Calculated properties

formula; space group; case; functional; remark; result; experiment
V2WSiGe5; P1; -3.6% [010] uniaxial strain; r²SCAN+rVV10; -; volume 13.9 Å³ per atom; -
Ni3Au3Sn2; Pm; +0.8% biaxial strain in the (001) plane; vdW-DF-cx; -; density of states within about 0.2 eV of the Fermi level 0.542 states/eV per atom; -
LiBGeS4; I-4; -; WC; doubtful: it includes the strain energy of another functional's geometry; formation energy -0.64 eV per atom; -
Ti2MnFeIr2Al2; P-4m2; -; HSE06; -; calculated band gap 0.00 eV; -
Zr4Au4AlGa3; P-43m; +3% [001] uniaxial strain; r²SCAN+SOC; -; calculated band gap 0.57 eV; -
Ga4P2AsSb; P3m1; +3% (0001) biaxial strain; r2SCAN; -; "lattice constant a 4.119 Å; lattice constant c 13.09 Å; density 4.640 g/cm³; mean distance to the nearest neighbour 2.438 Å; shortest distance from P to its first shell of neighbours 2.364 Å; longest distance from P to its first shell of neighbours 2.481 Å"; -
InAl3N2Sb2; Cmm2; -; BEEF-vdW; -; volume 20.3 Å³ per atom; -
MgSn2ZnTe4; P2/m; -; BEEF-vdW; -; "shear modulus (Hill average) 18.69 GPa; Young's modulus (Hill average) 48.43 GPa; Poisson's ratio (Hill average) 0.296; longitudinal speed of sound in a polycrystal 3.340 km/s; transverse speed of sound in a polycrystal 1.799 km/s; elastic Debye temperature 192.2 K"; -
MnBPb; P21/m; spins parallel; AM05; -; "density of states within about 0.4 eV of the Fermi level 0.705 states/eV per atom; spin polarisation near the Fermi level -28.90 %; largest spin moment on one atom 2.250 μB"; -
KLaHf2O6; Amm2; initial space group Cm; MACE-MPA-0 (machine-learned potential); -; formation energy -3.45 eV per atom; -
Fe2Al3Ga; C2; -; PBEsol; -; volume 12.7 Å³ per atom; -
Na3SbO4; P-43n; -; LDA; doubtful: it includes the strain energy of another functional's geometry; formation energy -1.73 eV per atom; Na3SbO4 (phase not stated): formation enthalpy = -352 kcal/mol (298 K)
TaN; P-62m; +1% uniaxial strain along [1-100]; r2SCAN; -; "lattice constant a 5.244 Å; lattice constant c 2.909 Å; density 14.11 g/cm³; mean distance to the nearest neighbour 2.086 Å; shortest distance from Ta to its first shell of neighbours 2.041 Å; longest distance from Ta to its first shell of neighbours 2.174 Å"; unstrained TaN (ε, hexagonal, P-62m): a = 5.191, c = 2.906 Å, density = 13800 kg/m³
HgPbF6; R-3; -; G0W0+BSE; -; "binding energy of the lowest direct exciton 0.816 eV; refractive index at 589 nm with excitons 1.670"; -
Cr7Si; I4/mmm; -; MACE-MPA-0 (machine-learned potential); -; lowest optical phonon at the zone centre (negative if imaginary) 141.1 cm⁻¹; -
CdSc2SnO6; R3; -; r2SCAN; without LO-TO splitting; highest zone-center phonon 648 cm⁻¹; -
Ge7Si; P-4m2; -2.4% (001) biaxial strain; r2SCAN; -; "energy relative to the unstrained cell 13.03 meV/atom; mean in-plane stress, positive in tension -3.820 GPa"; -
C6F8O4; P-1; -3% uniaxial strain along [100]; rVV10; doubtful; hole mass (harmonic mean over directions) 7.800 m_e; -
Hf2Zr2N3; R3m; +1.6% uniaxial strain along [0001], other dimensions held; PBEsol; -; "density of states within about 0.2 eV of the Fermi level 0.636 states/eV per atom; energy relative to the unstrained cell 3.809 meV/atom; uniaxial stress, positive in tension 5.951 GPa"; -
Ca2Pd3AgSn4; P-4m2; -; MACE-MPA-0 (machine-learned potential); -; bulk modulus 66 GPa; -
Te2Se; R3m; at a pressure of 1.5 GPa; EV93; -; calculated band gap 0.59 eV; -
Pb2GeCl6; R-3m; -; MGGAC; -; electron effective mass 0.81 electron masses; -
GaAl4P4Bi; R3m; -; TPSS; -; density of states within about 0.2 eV of the Fermi level 0.089 states/eV per atom; -
K4ThS4; C2/m; -; HSE06; -; elastic Debye temperature 205.8 K; -